[hybrid DFT (HSE06)] mercury gallium aluminum telluride HgGaAlTe4 [No. 82], Ag_Hg defect, 1 in 5: computed largest E_g near the Fermi energy = 1.888 eV, computed HOMO-LUMO gap = 0.000 eV
[hybrid DFT (HSE06)] Rh2O3(II)-type Fe2O3 [No. 60], P_O defect (site 1 of 2), 1 in 24 (remark: doubtful: the run may have ended in a false, metastable or unconverged electronic or spin state): total magnetization of the cell = 65 Bohr magnetons
[DFT (LDA)] Mg2In3 intermetallic [No. 166], (0001) slab, 12.2 Å film (remark: doubtful: it includes the strain energy of another functional's geometry): surface formation energy = 0.70 J/m2
[DFT-PBEsol] SrMgAlSn2 [I-4m2], Sb substituting for Sn, 1 in 10: density of states N(E) averaged over approximately E_F ± 0.4 eV = 0.362 states/eV per atom